Computed values

- Nd3 Tl1 (space group Pm$\bar{3}$m): r2SCAN main component V$_{zz}$ of the EFG tensor at Tl 0.00 ×10²¹ V/m²
- Br6 Na1 Pb1 Y1 (space group P$\bar{3}$1c): r2SCAN+rVV10 main component V$_{zz}$ of the EFG tensor at Na 0.049 ×10²¹ V/m², EFG asymmetry parameter η at the Na site 0.00, magnitude of C$_{Q}$(Na) 0.124 MHz, highest Na NQR frequency 0.062 MHz, main component V$_{zz}$ of the EFG tensor at Pb 1.47 ×10²¹ V/m², EFG asymmetry parameter η at the Pb site 0.00
- C$_{20}$H$_{28}$N$_{2}$O$_{4}$ (space group P$\bar{1}$): r2SCAN+rVV10 main component V$_{zz}$ of the EFG tensor at N 3.17 ×10²¹ V/m², EFG asymmetry parameter η at the N site 0.25, magnitude of C$_{Q}$(N) 1.57 MHz, highest N NQR frequency 1.27 MHz
- Pt1 Sn3 Y1 (space group Cmmm): r2SCAN main component V$_{zz}$ of the EFG tensor at Y 1.49 ×10²¹ V/m², EFG asymmetry parameter η at the Y site 0.29
- Al4 La1 Sc1 (space group R$\bar{3}$m): r2SCAN main component V$_{zz}$ of the EFG tensor at La 1.65 ×10²¹ V/m², EFG asymmetry parameter η at the La site 0.00, magnitude of C$_{Q}$(La) 8.22 MHz, highest La NQR frequency 1.76 MHz, main component V$_{zz}$ of the EFG tensor at Sc -0.61 ×10²¹ V/m², EFG asymmetry parameter η at the Sc site 0.00
- Ag2 Ba1 Ge1 S2 Se2 (space group C2): r2SCAN+rVV10 main component V$_{zz}$ of the EFG tensor at S 12.6 ×10²¹ V/m², EFG asymmetry parameter η at the S site 0.66, magnitude of C$_{Q}$(S) 21.2 MHz, highest S NQR frequency 11.4 MHz
- N1 Nb1 Ti2 Zn1 (space group P4/mmm): r2SCAN main component V$_{zz}$ of the EFG tensor at N 1.37 ×10²¹ V/m², EFG asymmetry parameter η at the N site 0.00, magnitude of C$_{Q}$(N) 0.678 MHz, highest N NQR frequency 0.509 MHz
- Ru1 Si4 Zn1 (space group I4/mcm): r2SCAN main component V$_{zz}$ of the EFG tensor at Ru 1.08 ×10²¹ V/m², EFG asymmetry parameter η at the Ru site 0.00, magnitude of C$_{Q}$(Ru) 12.0 MHz, highest Ru NQR frequency 3.60 MHz, main component V$_{zz}$ of the EFG tensor at Zn -9.39 ×10²¹ V/m², EFG asymmetry parameter η at the Zn site 0.00
- F4 Mg1 Sn1 (space group C2/c): r2SCAN main component V$_{zz}$ of the EFG tensor at Mg -0.99 ×10²¹ V/m², EFG asymmetry parameter η at the Mg site 0.96, magnitude of C$_{Q}$(Mg) 4.76 MHz, highest Mg NQR frequency 1.27 MHz, main component V$_{zz}$ of the EFG tensor at Sn 6.42 ×10²¹ V/m², EFG asymmetry parameter η at the Sn site 0.70
- Co1 La1 Sb2 (space group P4/nmm): r2SCAN main component V$_{zz}$ of the EFG tensor at La -2.57 ×10²¹ V/m², EFG asymmetry parameter η at the La site 0.20, magnitude of C$_{Q}$(La) 12.8 MHz, highest La NQR frequency 2.73 MHz, main component V$_{zz}$ of the EFG tensor at Co -2.24 ×10²¹ V/m², EFG asymmetry parameter η at the Co site 0.87
- Ba2Pt6ZnSi (space group R-3m): r2SCAN main component V$_{zz}$ of the EFG tensor at Ba -7.24 ×10²¹ V/m², EFG asymmetry parameter η at the Ba site 0.00, magnitude of C$_{Q}$(Ba) 41.3 MHz, highest Ba NQR frequency 20.7 MHz, main component V$_{zz}$ of the EFG tensor at Zn -10.2 ×10²¹ V/m², EFG asymmetry parameter η at the Zn site 0.00
- RbInThBr6 (space group P-31c): r2SCAN+rVV10 main component V$_{zz}$ of the EFG tensor at Br -6.60 ×10²¹ V/m², EFG asymmetry parameter η at the Br site 0.73, magnitude of C$_{Q}$(Br) 49.3 MHz, highest Br NQR frequency 26.8 MHz
- Ga2 Pd4 Y1 (space group P4$_{2}$/mnm): r2SCAN main component V$_{zz}$ of the EFG tensor at Ga 4.69 ×10²¹ V/m², EFG asymmetry parameter η at the Ga site 0.37, magnitude of C$_{Q}$(Ga) 19.4 MHz, highest Ga NQR frequency 9.91 MHz
- Br6 Pd1 Rb2 Sn1 (space group Fm$\bar{3}$m): r2SCAN+rVV10 main component V$_{zz}$ of the EFG tensor at Rb 0.02 ×10²¹ V/m², main component V$_{zz}$ of the EFG tensor at Sn -1.92 ×10²¹ V/m², EFG asymmetry parameter η at the Sn site 0.00, main component V$_{zz}$ of the EFG tensor at Br 36.2 ×10²¹ V/m², EFG asymmetry parameter η at the Br site 0.01, magnitude of C$_{Q}$(Br) 270 MHz
- Al1 Cl6 Co1 K1 (space group C2): r2SCAN+U+rVV10 main component V$_{zz}$ of the EFG tensor at K -1.40 ×10²¹ V/m², EFG asymmetry parameter η at the K site 0.00, magnitude of C$_{Q}$(K) 2.04 MHz, highest K NQR frequency 1.02 MHz, main component V$_{zz}$ of the EFG tensor at Co 8.60 ×10²¹ V/m², EFG asymmetry parameter η at the Co site 0.09
- Pt1 Ti1 (space group P2$_{1}$/m): r2SCAN main component V$_{zz}$ of the EFG tensor at Ti -0.85 ×10²¹ V/m², EFG asymmetry parameter η at the Ti site 0.96, magnitude of C$_{Q}$(Ti) 5.06 MHz, highest Ti NQR frequency 0.976 MHz
- C$_{13}$H$_{16}$ClNOS (space group P$\bar{1}$): r2SCAN+rVV10 main component V$_{zz}$ of the EFG tensor at O -15.9 ×10²¹ V/m², EFG asymmetry parameter η at the O site 0.98, magnitude of C$_{Q}$(O) 9.87 MHz, highest O NQR frequency 2.62 MHz, main component V$_{zz}$ of the EFG tensor at N -3.46 ×10²¹ V/m², EFG asymmetry parameter η at the N site 0.02
- Ca1 Y4 Zn5 (space group P4/mmm): r2SCAN main component V$_{zz}$ of the EFG tensor at Ca -1.41 ×10²¹ V/m², EFG asymmetry parameter η at the Ca site 0.00, magnitude of C$_{Q}$(Ca) 1.39 MHz, highest Ca NQR frequency 0.299 MHz
- Cr1 P1 S1 Se3 (space group C2/m): r2SCAN+rVV10 main component V$_{zz}$ of the EFG tensor at Cr -2.78 ×10²¹ V/m², EFG asymmetry parameter η at the Cr site 0.20, magnitude of C$_{Q}$(Cr) 10.1 MHz, highest Cr NQR frequency 5.07 MHz, main component V$_{zz}$ of the EFG tensor at P 2.25 ×10²¹ V/m², EFG asymmetry parameter η at the P site 0.87
- Cu6 Na1 Se4 (space group R$\bar{3}$m): r2SCAN main component V$_{zz}$ of the EFG tensor at Na -0.22 ×10²¹ V/m², EFG asymmetry parameter η at the Na site 0.00, magnitude of C$_{Q}$(Na) 0.559 MHz, highest Na NQR frequency 0.280 MHz
- Ac2 Nd1 Rb3 S6 (space group C2/m): r2SCAN+rVV10 main component V$_{zz}$ of the EFG tensor at Ac 15.7 ×10²¹ V/m², EFG asymmetry parameter η at the Ac site 0.01
- Fe1 Si1 V1 (space group Pnma): r2SCAN main component V$_{zz}$ of the EFG tensor at V 1.16 ×10²¹ V/m², EFG asymmetry parameter η at the V site 0.40, magnitude of C$_{Q}$(V) 1.45 MHz, highest V NQR frequency 0.306 MHz, main component V$_{zz}$ of the EFG tensor at Fe 1.81 ×10²¹ V/m², EFG asymmetry parameter η at the Fe site 0.71
- La3Rh2Ga2 (space group Pbcm): r2SCAN main component V$_{zz}$ of the EFG tensor at Rh 15.5 ×10²¹ V/m², EFG asymmetry parameter η at the Rh site 0.27
- benitoite-type BaTiSi$_{3}$O$_{9}$: r2SCAN main component V$_{zz}$ of the EFG tensor at Ba 15.0 ×10²¹ V/m², EFG asymmetry parameter η at the Ba site 0.00, magnitude of C$_{Q}$(Ba) 85.6 MHz, highest Ba NQR frequency 42.8 MHz, main component V$_{zz}$ of the EFG tensor at Ti -0.43 ×10²¹ V/m², EFG asymmetry parameter η at the Ti site 0.00